Compound  System  Functional  ⁷³Ge quadrupolar coupling constant [MHz]  net unpaired spin inside the atomic Voronoi polyhedron [electrons]
hexagonal germanium dioxide  nearest-neighbor H_i–N_O pair, charge +1, spin 1/2, about C1 symmetry, nucleus: Ge with 3 O at 1.71 to 1.73 Å and 1 N at 1.91 Å, 1.91 Å from the atom with the most spin, mean of 2 alike  r2SCAN on HSE06 geometries  -39.3  -0.009